gamma-PdCl2 (space group P2_1/c, no. 14), gap: HSE06, wavelength: 589, thickness: 500 by r2SCAN+rVV10 with independent particles and HSE06's gap, where absorption reaches 1 per μm (remark: by direct transitions alone, 0.64 eV above the indirect gap) → photon energy at which the absorption coefficient reaches 1 μm⁻¹ 2.73 eV
InSBr (space group Pmmn) by r2SCAN+rVV10 with independent particles and HSE06's gap, where absorption reaches 1 per μm → photon energy at which the absorption coefficient reaches 1 μm⁻¹ 3.21 eV
AgI2 (space group R-3m) by r2SCAN+rVV10 with independent particles and HSE06's gap, where absorption reaches 1 per μm → photon energy at which the absorption coefficient reaches 1 μm⁻¹ 2.56 eV
NbS2Br2 (space group C2/m) by an independent-particle absorption spectrum (r2SCAN+D4, shifted to HSE06's gap) → photon energy at which the absorption coefficient reaches 1 μm⁻¹ 2.86 eV, high-frequency dielectric constant ε_∞ in the independent-particle approximation 5.93, computed absorption onset relative to the band gap 0.49 eV
Li3AgS2 (space group Ibam), gap: HSE06, wavelength: 589, thickness: 500 by r2SCAN+rVV10 with independent particles and HSE06's gap, where absorption reaches 1 per μm → photon energy at which the absorption coefficient reaches 1 μm⁻¹ 3.73 eV
monoclinic RbHf2AsS3 (space group Cm, no. 8), gap: HSE06, wavelength: 589, thickness: 500 by r2SCAN+rVV10 with independent particles and HSE06's gap, where absorption reaches 1 per μm → photon energy at which the absorption coefficient reaches 1 μm⁻¹ 0.81 eV
orthorhombic LuTeCl (space group Pmmn, no. 59) by an independent-particle absorption spectrum (r2SCAN+D4, shifted to HSE06's gap) (remark: by direct transitions alone, 1.04 eV above the indirect gap) → photon energy at which the absorption coefficient reaches 1 μm⁻¹ 2.88 eV
ZrNCl (space group R-3m) by an independent-particle absorption spectrum (r2SCAN+D4, shifted to HSE06's gap) (remark: by direct transitions alone, 1.08 eV above the indirect gap) → photon energy at which the absorption coefficient reaches 1 μm⁻¹ 3.82 eV
rhombohedral PtSnS (platinum tin sulfide) (space group R3, no. 146) by r2SCAN with independent particles and vdW-DF3-opt2's gap, where absorption reaches 1 per μm (remark: by direct transitions alone, 0.32 eV above the indirect gap) → photon energy at which the absorption coefficient reaches 1 μm⁻¹ 1.01 eV
NbOBr2 (space group P-1), gap: HSE06, wavelength: 589, thickness: 500 by r2SCAN with independent particles and HSE06's gap, where absorption reaches 1 per μm (remark: by direct transitions alone, 0.32 eV above the indirect gap) → photon energy at which the absorption coefficient reaches 1 μm⁻¹ 2.01 eV
BaCdO2 (space group Cmcm) by r2SCAN with independent particles and HSE06's gap, where absorption reaches 1 per μm (remark: by direct transitions alone, 0.80 eV above the indirect gap) → photon energy at which the absorption coefficient reaches 1 μm⁻¹ 3.16 eV
triclinic K3Si3B2O10Cl (space group P1, no. 1), gap: HSE06, wavelength: 589, thickness: 500 by r2SCAN with independent particles and HSE06's gap, where absorption reaches 1 per μm → photon energy at which the absorption coefficient reaches 1 μm⁻¹ 6.78 eV